{"compound": "In3 Te4", "space_group": "No. 166", "system": "strontium on the indium site (SrIn) (site 1 of 2), 1/12 substitution", "method": "r2SCAN+D3(BJ)", "substitution energy E_sub [eV]": -2.34}
{"compound": "InAl3N4", "space_group": "R3m", "method": "HSEsol+SOC", "calculated direct gap Eg,dir [eV]": 2.488}
{"compound": "Pt1 S8 Sn3", "space_group": "No. 166", "method": "r2SCAN+D3(BJ)", "length of lattice vector a [angstrom]": 7.248, "c [angstrom]": 17.68}
{"compound": "Al1 Ba8 Ga3 Ir4", "space_group": "No. 160", "method": "HSE12s", "calculated bandgap [eV]": 0.00}
{"compound": "Al2 Eu1 Ge2 (112̄0) surface", "space_group": "No. 164", "system": "6.3 Å thick", "method": "DFT (PBEsol)", "surface energy [J/m2]": 1.02}
{"compound": "Co3 Pd2 Pt1 (100) surface", "space_group": "No. 12", "system": "16.4 Å thick", "method": "DFT (PBEsol)", "density of states within about 0.2 eV of the Fermi energy [states/eV per atom]": 1.120, "spin polarisation of the electronic states near the Fermi level [%]": -68.73, "highest spin magnetic moment among all atomic sites [Bohr magnetons]": 1.992}
{"compound": "Cu8 In1", "space_group": "No. 139", "method": "HISS", "density of states within about 0.4 eV of the Fermi energy [states/eV per atom]": 0.227}
{"compound": "Cd1 Mg2 O3", "space_group": "No. 9", "system": "neutral magnesium vacancy (VMg) (site 2 of 2), supercell of 36 atoms", "method": "DFT-LDA", "net μ_spin per cell [Bohr magnetons]": 2, "highest spin magnetic moment among all atomic sites [Bohr magnetons]": 0.431}